{"compound": "GdAg2Si2", "space_group": "I4/mmm", "method": "PBEsol+U", "density of states within about 0.4 eV of the Fermi level [states/eV per atom]": 0.238, "largest spin moment on one atom [μB]": 6.911}
{"compound": "In2AlGaN3As", "space_group": "Pm", "method": "r²SCAN+SOC", "density of states within about 0.4 eV of the Fermi level [states/eV per atom]": 0.101, "energy of mixing from In2Al2N3As and In2Ga2N3As in the Pm structure [meV/atom]": -3.730}
{"compound": "CoIr3Ni", "space_group": "Cm", "method": "HSE06", "density of states within about 0.4 eV of the Fermi level [states/eV per atom]": 0.551, "spin polarisation near the Fermi level [%]": 4.11, "largest spin moment on one atom [μB]": 2.333}
{"compound": "WTaC2", "space_group": "P-3m1", "method": "GGA-PBEsol", "density of states within about 0.4 eV of the Fermi level [states/eV per atom]": 0.396}
{"compound": "MnGaSn", "space_group": "I4mm", "system": "+1.5% biaxial strain parallel to (001), zero out-of-plane strain", "method": "LDA", "density of states within about 0.4 eV of the Fermi level [states/eV per atom]": 0.775, "largest spin moment on one atom [μB]": 3.090}
{"compound": "Co2Ir2Ni", "space_group": "Cm", "method": "r²SCAN", "density of states within about 0.4 eV of the Fermi level [states/eV per atom]": 1.013, "spin polarisation near the Fermi level [%]": -22.77, "highest zone-centre vibration of the computed cell [cm⁻¹]": 236.7, "largest spin moment on one atom [μB]": 2.073, "energy of mixing from Ir4Ni and Co4Ni in the I4/m structure [meV/atom]": 25.35}
{"compound": "FeCu3Si6N6", "space_group": "P-31m", "method": "MVS", "density of states within about 0.4 eV of the Fermi level [states/eV per atom]": 0.704}
{"compound": "SrScIn", "space_group": "P4/nmm", "method": "LDA (VWN)", "density of states within about 0.4 eV of the Fermi level [states/eV per atom]": 0.834}
{"compound": "LaRh2PdB", "space_group": "P4/mmm", "method": "LDA", "density of states within about 0.4 eV of the Fermi level [states/eV per atom]": 0.231}
{"compound": "W2RuAl3", "space_group": "P63/mmc", "method": "MS1", "density of states within about 0.4 eV of the Fermi level [states/eV per atom]": 0.467}
{"compound": "Ag6BiSb", "space_group": "Pmm2", "method": "r²SCAN", "density of states within about 0.4 eV of the Fermi level [states/eV per atom]": 0.249, "highest zone-centre vibration of the computed cell [cm⁻¹]": 133.3, "energy of mixing from Ag3Sb and Ag3Bi in the Pmmn structure [meV/atom]": 5.313}
{"compound": "Cu2AuBiSe4", "space_group": "I-42m", "method": "r²SCAN+rVV10", "density of states within about 0.4 eV of the Fermi level [states/eV per atom]": 0.578}
{"compound": "Co9NiIr2", "space_group": "P-62m", "method": "GGA-PBEsol", "density of states within about 0.4 eV of the Fermi level [states/eV per atom]": 1.100, "spin polarisation near the Fermi level [%]": -22.02, "shear modulus (Hill average) [GPa]": 126.7, "Young's modulus (Hill average) [GPa]": 325.7, "highest zone-centre vibration of the computed cell [cm⁻¹]": 304.3, "largest spin moment on one atom [μB]": 1.680}
{"compound": "Ti4MoWAl6", "space_group": "C2/m", "system": "+1.6% strain along [010], no Poisson relaxation", "method": "optB88-vdW", "density of states within about 0.4 eV of the Fermi level [states/eV per atom]": 0.624}
{"compound": "Mo2O2I7Br", "space_group": "P1", "method": "LDA", "density of states within about 0.4 eV of the Fermi level [states/eV per atom]": 0.594}
{"compound": "Sc2TiMnAu8", "space_group": "I4/mmm", "method": "v2-sregTM", "density of states within about 0.4 eV of the Fermi level [states/eV per atom]": 0.369, "spin polarisation near the Fermi level [%]": 5.37, "largest spin moment on one atom [μB]": 4.051}
{"compound": "VCrPt4", "space_group": "Pmmm", "method": "HISS", "density of states within about 0.4 eV of the Fermi level [states/eV per atom]": 0.410, "spin polarisation near the Fermi level [%]": 20.09, "largest spin moment on one atom [μB]": 3.653}
{"compound": "Nb8AsP7", "space_group": "Cmm2", "system": "+1.6% biaxial strain parallel to (010), zero out-of-plane strain", "method": "r²SCAN", "density of states within about 0.4 eV of the Fermi level [states/eV per atom]": 0.245, "energy relative to the unstrained cell [meV/atom]": 10.63, "mean in-plane stress, positive in tension [GPa]": 6.334}
{"compound": "tungsten digermanide (WGe2)", "space_group": "I4/mmm", "method": "r²SCAN", "density of states within about 0.4 eV of the Fermi level [states/eV per atom]": 0.223}
{"compound": "Ni3SeO5", "space_group": "R3", "method": "TASK", "density of states within about 0.4 eV of the Fermi level [states/eV per atom]": 0.593, "spin polarisation near the Fermi level [%]": -79.77, "largest spin moment on one atom [μB]": 1.570}
{"compound": "TaZrSi", "space_group": "I4/mmm", "method": "HSE06", "density of states within about 0.4 eV of the Fermi level [states/eV per atom]": 0.501}
{"compound": "Mg6IrRh2Cu3", "space_group": "C2/m", "system": "P = 12 GPa", "method": "LDA", "density of states within about 0.4 eV of the Fermi level [states/eV per atom]": 0.313}
{"compound": "Cu2Co2PtMn", "space_group": "P4/mmm", "method": "GGA-PBEsol", "density of states within about 0.4 eV of the Fermi level [states/eV per atom]": 1.107, "spin polarisation near the Fermi level [%]": -56.73, "highest zone-centre vibration of the computed cell [cm⁻¹]": 288.6, "largest spin moment on one atom [μB]": 3.147}
{"compound": "Y2TeSe3", "space_group": "P-4m2", "method": "HSE06", "density of states within about 0.4 eV of the Fermi level [states/eV per atom]": 0.141, "energy of mixing from YTe2 and YSe2 in the P4/nmm structure [meV/atom]": 7.715}